DFT results

Formula, Symmetry, Method, Remark, Result, measured
orthorhombic lithium aluminum fluoride (LiAlF4), "Cmc21, No. 36", r2SCAN meta-GGA, -, volume 10.8 Å3/atom, -
rhombohedral AgAsSe2, "R-3m, No. 166", r²SCAN+rVV10, -, formation enthalpy -0.10 eV per atom, "AgAsSe2 (phase not stated): formation enthalpy = -54.4 kJ/mol (298 K, EMF)"
triclinic Bi8GaB23S48, "P1, No. 1", r²SCAN+rVV10, -, volume 21.7 Å3/atom, -
orthorhombic Ba-Sn compound Ba2Sn, "Pnma, No. 62", HSE06 hybrid DFT, -, calculated minimum direct band gap 0.38 eV, -
trigonal lithium vanadium chloride (Li2VCl6), "P-31m, No. 162", r2SCAN meta-GGA, -, volume 19.9 Å3/atom, -
Na2HgSnTe4, I-42m, r²SCAN+rVV10, -, crystallographic density D_x 5.93 g cm⁻³; ΔE vs. competing phases 11 meV atom⁻¹; energy of cohesion 2.61 eV per atom, -
Pt2GeSiSe2, R3, r²SCAN+rVV10, -, total magnetic moment per atom 0.00 Bohr magnetons per atom, -
orthorhombic Ca-Sn compound CaSn, "Cmcm, No. 63", r2SCAN meta-GGA, -, bulk resistivity at room temperature 39.3 μΩ·cm, -
rhombohedral lithium nickel antimonide (LiNiSb), "R-3m, No. 166", DFT (PBEsol), -, calculated bandgap 0.00 eV, -
Na3SbO4, P2/c, r²SCAN+rVV10, without LO-TO splitting, highest phonon wavenumber at q = 0 (without LO–TO splitting) 668 cm-1, -
tetragonal Sc-Mg-Pd compound ScMgPd3, "I4mm, No. 107", r2SCAN meta-GGA, -, volume 16.4 Å3/atom, -
tetragonal Hf-Nb-Pt compound HfNb6Pt, "P4mm, No. 99", r2SCAN meta-GGA, -, formation enthalpy -0.24 eV per atom, -
rhombohedral Sn2Sb3Te2, "R-3m, No. 166", r2SCAN meta-GGA, -, crystallographic density D_x 6.64 g cm⁻³; ΔE vs. competing phases 151 meV atom⁻¹; energy of cohesion 2.67 eV per atom; DOS at the Fermi level 0.49 per eV per atom, -
orthorhombic ordered PbBr0.5Cl1.5, "Pmc21, No. 26", DD-r²SCANH with spin-orbit coupling, -, "bandgap difference (lowest direct − fundamental, DD-r2SCANH) 0.21 eV", -
triclinic IrI2Cl, "P-1, No. 2", r²SCAN+rVV10, -, total magnetic moment per atom 0.00 Bohr magnetons per atom, -
K2ZnO2, Cmc21, r2SCAN meta-GGA, -, volume 25.1 Å3/atom, -